## O dangling bond (backed by one Si) near the interface of SiO2 on Si(110), 5.7 Å into the amorphous SiO2 from interface 1, total charge 0, reaction: O-H + H′2 → O-H′ + HH′
HISS results
remark: one path at one site in one model; the same calculation in HSE06 missed its lab check
forward barrier: 3.00 eV
reverse barrier: 3.00 eV
reaction energy (final less initial state): 0.00 eV